DFT results

| formula | symmetry | system | theory | result |
|---|---|---|---|---|
| hexagonal ZrN | P6$_{3}$/mmc, no. 194 | - | DFT (PBE) | DOS within ~0.4 eV of E$_{F}$ 0.299 states/eV per atom |
| GaTe | - | sheet, two layers, parallel, Te over Ga | GLLB-SC | computed lowest direct band-gap energy E$_{dir}$ 1.919 eV |